Simulation summary

Task: estimate the r²SCAN result for a (110)-oriented surface of Cr₂Hf₃N₅ (space group I4/mmm, No. 139) (8.8 Å slab).
Answer: average nearest-neighbor distance 2.115 Å, film thickness (nucleus to nucleus) 6.818 Å and minimum interatomic distance 2.069 Å

Task: estimate the r2SCAN+rVV10 result for a neutral Cr-on-W antisite (site 2 of 3) in W3CrCN3 (space group P3m1) (32-atom cell).
Answer: near-Fermi-level density of states (DOS, window half-width ≈ 0.4 eV) 0.525 states/eV per atom

Task: estimate the OFR2 result for FeIr3 (space group P4/mmm).
Answer: near-Fermi-level density of states (DOS, window half-width ≈ 0.4 eV) 1.016 states/eV per atom and max. atomic spin moment m_s 2.653 μ_B

Q: What does r2SCAN+D3(BJ) give for the Cu(Sb)⁰ defect in Cu₂CaSb₂O₄Se₂ (space group I4/mmm, No. 139) (44-atom host supercell, chemical potentials taken from the elemental phases)?
A: The defect formation energy is 3.1 eV.